Calculated properties

Formula	Case	Method	Remark	Result
amorphous 2:3:1 indium-gallium-zinc oxide	O atom (bonded to 2 In and 1 Ga at 1.84 to 2.17 Å), non-defective cell, melt-quench realization 8	DFT-r2SCAN	such values missed their lab check; a learned potential made the glass	C_Q(¹⁷O) 6.39 MHz; asymmetry parameter η of the electric field gradient tensor 0.35
a-InGaO (In:Ga = 2:1)	O atom (bonded to 1 In and 2 Ga; 2.97 Å from the defect) at interstitial H (charge +1; as a hydroxyl; nearest metals In at 2.5 Å, Ga at 2.6 Å, In at 2.6 Å, Ga at 2.8 Å and In at 2.8 Å)	DFT-r2SCAN	such values missed their lab check; a learned potential made the glass	C_Q(¹⁷O) 5.54 MHz; asymmetry parameter η of the electric field gradient tensor 0.14
a-GaZnO (Ga:Zn = 5:1)	O atom (bonded to 2 Ga and 1 Zn; 3.57 Å from the defect) at interstitial H (charge -1; as a hydroxyl; nearest metals Ga at 2.3 Å, Zn at 2.4 Å, Ga at 2.6 Å, Ga at 3.1 Å and Zn at 3.2 Å)	HSE06 on r²SCAN geometries	such values missed their lab check; a learned potential made the glass; metals trap two of the electrons; the sign means little, as η is near 1	C_Q(¹⁷O) 4.93 MHz
amorphous 3:2:1 indium-gallium-zinc oxide	O atom (bonded to 2 Ga and 1 Zn; 2.99 Å from the defect) at an O vacancy with one H 2.9 Å away (charge -1; as H on metal; the missing O was bonded to 1 In, 1 Ga and 2 Zn; the metals nearest to the vacant site are Ga at 1.7 Å, In at 1.9 Å, Zn at 2.2 Å, Zn at 2.3 Å and In at 3.6 Å)	LAK on r²SCAN geometries	such values missed their lab check; a learned potential made the glass; it may ionize in a larger cell; metals trap two of the electrons, and in HSE06 such forms are almost never as stable as charge +1	C_Q(¹⁷O) 5.81 MHz
amorphous In-Ga oxide (In:Ga = 1:5)	O atom (bonded to 1 In and 3 Ga; 3.75 Å from the defect) at an O vacancy holding one H (charge +1; as H on metal; the missing O was bonded to 1 In and 2 Ga; nearest metals Ga at 2.0 Å, In at 2.1 Å, Ga at 3.0 Å, Ga at 3.1 Å and Ga at 3.6 Å)	HSE06 on r²SCAN geometries	such values missed their lab check; a learned potential made the glass	C_Q(¹⁷O) -2.51 MHz
a-GaZnO (Ga:Zn = 2:1)	O atom (bonded to 2 Ga and 1 Zn; 3.71 Å from the defect) at interstitial H (charge -1; as a hydroxyl; nearest metals Zn at 2.3 Å, Ga at 2.5 Å, Ga at 3.1 Å, Zn at 3.4 Å and Ga at 3.4 Å)	HSE06 on r²SCAN geometries	such values missed their lab check; a learned potential made the glass; metals trap two of the electrons	C_Q(¹⁷O) 5.40 MHz
a-InZnO (In:Zn = 1:3)	O atom (bonded to 2 In and 2 Zn; 3.32 Å from the defect) at interstitial H (charge +1; as a hydroxyl; nearest metals Zn at 2.3 Å, Zn at 2.5 Å, In at 2.8 Å, In at 2.8 Å and In at 3.0 Å)	DFT-r2SCAN	such values missed their lab check; a learned potential made the glass; includes a lasting rearrangement of the glass	C_Q(¹⁷O) 1.58 MHz; asymmetry parameter η of the electric field gradient tensor 0.11
amorphous 2:1:3 indium-gallium-zinc oxide	O atom (bonded to 1 In and 2 Zn; 3.08 Å from the defect) at an O vacancy with one H 3.7 Å away (charge +1; as H on metal; the missing O was bonded to 3 In and 2 Zn; the metals nearest to the vacant site are Zn at 2.2 Å, In at 2.2 Å, In at 2.3 Å, In at 2.5 Å and Zn at 2.5 Å)	DFT-r2SCAN	such values missed their lab check; a learned potential made the glass	C_Q(¹⁷O) 3.24 MHz; asymmetry parameter η of the electric field gradient tensor 0.80
a-InZnO (In:Zn = 1:2)	O atom (bonded to 2 In and 2 Zn; 2.58 Å from the defect) at interstitial H (charge -1; as H on metal; nearest metals Zn at 1.7 Å, Zn at 2.0 Å, In at 2.0 Å, In at 2.8 Å and Zn at 3.3 Å)	DFT-r2SCAN	such values missed their lab check; a learned potential made the glass; it may ionize in a larger cell; usually not the lowest form at this charge	C_Q(¹⁷O) -1.65 MHz; asymmetry parameter η of the electric field gradient tensor 0.60
amorphous 5:1:3 indium-gallium-zinc oxide	O atom (bonded to 2 In and 2 Zn; 2.87 Å from the defect) at an O vacancy (charge +2; the missing O was bonded to 3 In and 1 Zn; nearest metals Zn at 2.2 Å, In at 2.4 Å, In at 2.5 Å, In at 2.6 Å and In at 3.0 Å)	DFT-r2SCAN	such values missed their lab check; a learned potential made the glass; the sign means little, as η is near 1	C_Q(¹⁷O) 2.15 MHz; asymmetry parameter η of the electric field gradient tensor 0.96
a-GaZnO (Ga:Zn = 1:2)	O atom (bonded to 1 Ga and 3 Zn; 3.38 Å from the defect) at an O vacancy (charge 0; the missing O was bonded to 4 Zn; nearest metals Zn at 1.4 Å, Zn at 1.4 Å, Zn at 1.7 Å, Zn at 3.1 Å and Zn at 3.4 Å)	LAK on r²SCAN geometries	such values missed their lab check; a learned potential made the glass; the sign means little, as η is near 1	C_Q(¹⁷O) -1.87 MHz
amorphous In-Zn oxide (In:Zn = 2:1)	O atom (bonded to 1 In and 2 Zn at 1.91 to 2.08 Å), defect-free, quenched sample 8	HSE06 on r²SCAN geometries	such values missed their lab check; a learned potential made the glass	C_Q(¹⁷O) 5.56 MHz